Within MACE-MPA-0 (machine-learned potential), Ga1 Ru4 Sc2 Zn1 (P4/mmm) is found to have an elastic modulus C44 of 67.87 GPa, a Poisson's ratio (Hill) of 0.317, a vL (polycrystal) of 5.155 km s⁻¹, a S-wave velocity of the polycrystalline material of 2.670 km s⁻¹ and a Debye temperature from elastic constants of 358.9 K.
ordered In0.4Ga0.6As0.8Sb0.2 (R3m) was studied in PET-MAD-S 1.6 (machine-learned potential), where its elastic modulus C44 equals 28.25 GPa, its Poisson's ratio (Hill) equals 0.270, its Vickers hardness (empirical model) equals 4.642 GPa, its vL (polycrystal) equals 4.237 km s⁻¹, its S-wave velocity of the polycrystalline material equals 2.380 km s⁻¹ and its Debye temperature from elastic constants equals 265.1 K.
Al5PAsSb3 (R3m) was studied in SevenNet-0 (machine-learned potential), where its elastic modulus C44 equals 18.66 GPa, its Poisson's ratio (Hill) equals 0.332, its Vickers hardness (empirical model) equals 3.130 GPa, its vL (polycrystal) equals 4.665 km s⁻¹, its S-wave velocity of the polycrystalline material equals 2.342 km s⁻¹ and its Debye temperature from elastic constants equals 261.9 K.
Within PET-OMAD-S (machine-learned potential), Al4BSb5 (R3m) is found to have an elastic modulus C44 of 26.30 GPa, a Poisson's ratio (Hill) of 0.276, a Vickers hardness (empirical model) of 4.377 GPa, a vL (polycrystal) of 4.562 km s⁻¹, a S-wave velocity of the polycrystalline material of 2.537 km s⁻¹ and a Debye temperature from elastic constants of 281.0 K.